Crystal  Space group  Case  Theory  Density of states within about 0.4 eV of the Fermi level [states/eV per atom]
ScTi3As2  I4mm  neutral antisite arsenic on the titanium sublattice (As_Ti) (5-fold site), 30-atom cell  OFR2  0.845